At the r²SCAN on HSE06 geometries level, technetium on the titanium site in rutile TiO2 (P42/mnm, no. 136) (charge -2, spin 3/2, about Cs symmetry, nucleus: O with 3 Ti at 1.87 to 2.03 Å, 4.58 Å from the atom with the most spin) (remark: this charge is never the stable one; in a test radical the isotropic part was over 25% off the all-electron value) shows an isotropic hyperfine interaction with the oxygen-17 nucleus of 1.41 MHz and an anisotropic ¹⁷O hyperfine coupling constant b (A∥ = a + 2b) of -0.77 MHz.

At the HSE06 hybrid DFT level, the complex formed by fluorine on the oxygen site and titanium on the magnesium site in periclase (MgO) (charge 0, spin 3/2, about Cs symmetry, nucleus: O with 6 Mg at 2.09 to 2.14 Å, 4.58 Å from the atom with the most spin, mean of 2 alike) shows an isotropic hyperfine interaction with the oxygen-17 nucleus of -1.78 MHz, an anisotropic ¹⁷O hyperfine coupling constant b (A∥ = a + 2b) of -0.17 MHz, a nuclear quadrupole coupling constant of ¹⁷O of 0.40 MHz, an electric field gradient asymmetry parameter of 0.59, a ∫(ρ↑ − ρ↓) dV over the atom's Voronoi cell of 0.002 electrons and a N_s↑ − N_s↓ in the atom's PAW sphere of 0.001 electrons.